Computed values

At the GGA-PBEsol level, Sc2Mo [I4/mmm] shows a net moment of 0.0 μB per atom.

According to r²SCAN, Cu2HgSiTe3S [Cm] has a volume of 26 Å³ per atom.

At the r2SCAN+rVV10 level, TeSO4 [Cc] shows a shear modulus of 22 GPa and a Young's modulus of 54 GPa.

At the GGA-PBEsol level, LaSc4Pd5 [P4/mmm] shows a phonon-limited resistivity at 300 K along the best direction of 13.90 μΩ cm, a ratio of the highest to the lowest resistivity by direction of 4.87, a phonon-limited resistivity at 77 K by Ziman's formula of 3.87 μΩ cm, a rise of the phonon-limited resistivity with temperature at 300 K of 0.347 % per K, a Drude lifetime of the electrons at 300 K of 11.2 fs and a plasma energy in PBEsol of 4.80 eV.

At the r²SCAN level, La6Al11TaO28 [C2] shows a shear modulus of 55 GPa and a Young's modulus of 145 GPa.

At the r2SCAN+rVV10 level, ReAlGe [I4mm] shows a net moment of 0.0 μB per atom.

According to r2SCAN+rVV10, In4Bi3As [P-43m] has a shear modulus of 18 GPa and a Young's modulus of 46 GPa.

At the r²SCAN level, Zr2SiSb3 [P-4m2] shows an energy of formation of -0.6 eV per atom.

At the r²SCAN level, LaCuO2 [P3m1] shows a density of 6.32 g/cm³, an energy above competing phases of 308 meV/atom and a cohesive energy of 5.58 eV/atom.

According to r²SCAN, CuPdO2 [Pmmm] has a bulk modulus of 174 GPa.

At the r2SCAN+rVV10 level, the (110) Sn3Te surface [P4/mmm] shows a surface energy of 0.4 J/m².

According to r²SCAN, Rh3Sb [Pm-3m] has a spin polarisation of the current, negative for the minority spin of 0.00 %, a lowest plasma frequency of any direction of 3.58 eV, a highest plasma frequency of any direction of 3.58 eV, a resistivity times mean free path of 17.4 10⁻¹⁶ Ω m², a resistivity times mean free path, along the best axis of 17.4 10⁻¹⁶ Ω m² and a resistivity times mean free path, along the worst axis of 17.4 10⁻¹⁶ Ω m².

At the r²SCAN level, the (100) Cu2ZnSiSeS3 surface [P1] shows a surface energy of 0.5 J/m².

According to r²SCAN, BiZr4Te3 [Pmmn] has an energy of formation of -0.9 eV per atom.

According to Boltzmann equation in r2SCAN+rVV10, chalcopyrite ZnSiAs2 has a share of the lattice thermal conductivity that is tunnelling between modes at 300 K by the Boltzmann equation in r2SCAN of 0.71 %, a ratio of the best direction's lattice thermal conductivity to the worst's at 300 K by the Boltzmann equation in r2SCAN of 1.12, a lattice thermal conductivity in its worst direction at 300 K by the Boltzmann equation in r2SCAN of 21.16 W/(m K), a mean width of the phonons, as a share of their frequency, at 300 K by the Boltzmann equation in r2SCAN of 0.44 % and a mean lattice thermal conductivity at 300 K by the Boltzmann equation in r2SCAN of 22.85 W/(m K). As measured, it has a thermal conductivity of 0.14 W/(cm K), or 14 W/(m K) (300 K).

According to HSE, BaCuSiTe3 [Pc] has a lattice thermal conductivity in its best direction at 300 K by the Boltzmann equation in HSE06 of 0.31 W/(m K) and a share of the lattice thermal conductivity in HSE06 at 300 K that is left in grains of 50 nm of 86.9 %.